According to N12-SX, a 2D slab of GaAlSeS [P3m1] (layer count 2) has a computed minimum vertical band gap of 3.049 eV.